According to transition-state theory on rev-vdW-DF2//r2SCAN+rVV10, the reaction O-[C3H9Si]* + Zr(NMe2)4 → O-Zr(NMe2)3* + [C3H9Si]NMe2 (Zr(NMe2)4 = tetrakis(dimethylamido)zirconium) at a full inhibitor layer of (dimethylamino)trimethylsilane (bound by SiMe3(NMe2) + H* → SiC3H9* + C2H7N; 2.8 per nm²), less one molecule per cell, on amorphous SiO$_{2}$ film surface with an areal OH density of 4.1/nm² (10 Pa gas pressure, 1.45 nm² cell) (remark: not checked against measurements; one patch of a glass that a learned potential made; the slab has a lower form; with estimated vibrations) has a log10 of the rate constant from the adsorbed state in s⁻¹ at 250 °C of -13.6.